Computed values

Crystal  Space group  System  Functional  Remark  Result
Na₂TiN₂  P3̄m1, no. 164  -  HSE06  -  electronic DOS in a window of about ±0.2 eV centered on the Fermi energy 0.151 states/eV per atom
Ba₃SrMg₄  P4/mmm, no. 123  -1.5% [001] uniaxial strain  HSE12s  -  calculated band gap 0.00 eV
Y₂NiZn  P2₁/m, no. 11  +1.6% [001] uniaxial strain  HSE06  -  electronic DOS in a window of about ±0.2 eV centered on the Fermi energy 0.683 states/eV per atom
PuIn₃  P4/mmm, no. 123  +2.4% biaxial strain parallel to (001)  PBEsol  not the ground state  volume 24.6 Å3/atom
MnCo₄In₅  P4/mmm, no. 123  -  PET-OMat-S (machine-learned potential)  -  lowest zone-center optical phonon frequency (negative if imaginary) 50.34 cm⁻¹
Sr₃AsClBr₂  P4/mmm, no. 123  +0.5% biaxial strain parallel to (001)  LAK  -  hole effective mass mh* harmonically averaged over directions 0.453 mₑ; E_strained − E_unstrained 0.336 meV/atom; avg. in-plane stress (+ = tension) 0.454 GPa
Ti₈Fe₆IrPt  I4/mmm, no. 139  -2% biaxial strain parallel to (110)  HSE12s  -  electronic DOS in a window of about ±0.4 eV centered on the Fermi energy 0.382 states/eV per atom
Zr4HfMoN6  C2/m  -  PET-OMat-S (machine-learned potential)  -  lowest zone-center optical phonon frequency (negative if imaginary) 91.67 cm⁻¹
Li₂Ga₂S₃Te  C2, no. 5  -  PBEsol+D3(BJ)  -  CBM effective mass 0.34 mₑ
HfZr₂S₃Te₃  Cm, no. 8  at 3 gigapascals  rev-vdW-DF2  -  electronic DOS in a window of about ±0.2 eV centered on the Fermi energy 0.204 states/eV per atom
CrPd₉Au₂  I4/mmm, no. 139  I4/mmm configuration, 56% heteroatomic pairs  MACE-MPA-0 (machine-learned potential)  -  configurational energy (P4/mmm ordering taken as zero) 1.305 meV/atom
RhCoNi2Al4  Amm2  -  PBEsol  -  ΔEf -0.75 eV atom⁻¹
LiBa₄Bi₃O₁₂  Im3̄m, no. 229  -2% [111] uniaxial strain  r2SCAN  doubtful: two programs disagree under PBEsol  calculated band gap 0.92 eV
BaLa₂CdS₅  I4/mcm, no. 140  -  PET-OMat-S (machine-learned potential)  -  volume 25.9 Å3/atom
TaMo₃S₇Te  P3m1, no. 156  strained +6.75% in shear between [112̄0] and [11̄00]  mBEEF  -  electronic DOS in a window of about ±0.4 eV centered on the Fermi energy 0.232 states/eV per atom
MnWS₂Se₂  P3̄m1, no. 164  -  TM  doubtful: it includes the strain energy of another functional's geometry  ΔEf -0.52 eV atom⁻¹
NbWMn₄  P3̄m1, no. 164  +3% biaxial strain parallel to (0001)  PET-MAD-S 1.6 (machine-learned potential)  -  volume 12.8 Å3/atom
Nb₃Si₂  P4/mbm, no. 127  at 5 gigapascals  LDA  doubtful: the average over energy may be far from the value at the Fermi level itself, and can even change the other way  electronic DOS in a window of about ±0.2 eV centered on the Fermi energy 0.694 states/eV per atom
ZrPdNi₂Si₄  Pm, no. 6  -  LDA  doubtful: it includes the strain energy of another functional's geometry  ΔEf -0.58 eV atom⁻¹
RhPtNiGa  F4̄3m, no. 216  +1.5% biaxial strain parallel to (110)  LDA  -  orbital contribution to the magnetic moment of the most magnetic element 0.040 Bohr magnetons; E_strained − E_unstrained 6.373 meV/atom; avg. in-plane stress (+ = tension) 5.096 GPa
BaPdS₂O  Cmcm, no. 63  -  MACE-MPA-0 (machine-learned potential)  -  volume 20.8 Å3/atom
CaB2O3F2  P31m  on the lattice of SrB2O3F2  HSE06  -  calculated band gap 8.12 eV
Mg3BN3  P4/mmm  -0.75% biaxial strain in the (100) plane  HSE06  -  lowest zone-center optical phonon frequency (negative if imaginary) 149.2 cm⁻¹
FeCo₃Al₂  P4/mmm, no. 123  +0.5% [001] uniaxial strain  PBEsol  -  lattice parameter a 2.819 Å; c 8.480 Å; density 7.060 g cm⁻³; mean NN distance 2.430 Å; shortest Al–X distance (X in the first shell) 2.451 Å; distance from aluminum to the furthest atom in its first coordination sphere 2.472 Å